Calculated properties

According to r2SCAN, AgPb(CO3)2 (C2/c) has a modulus of the Ag atomic spin moment with SO coupling of 0.36 Bohr magnetons.
According to r2SCAN+rVV10, GdPtBi (F-43m) has a modulus of the Gd atomic spin moment with SO coupling of 7.02 Bohr magnetons.
At the r2SCAN level, Sn3SrTi (P6_3/mmc, #194) shows a modulus of the Ti atomic spin moment with SO coupling of 0.18 Bohr magnetons.
At the r2SCAN level, AmHO12P4 (P-1, #2) shows a modulus of the Am atomic spin moment with SO coupling of 5.28 Bohr magnetons and a total spin magnetization with SOC of 5.83 μB per formula unit.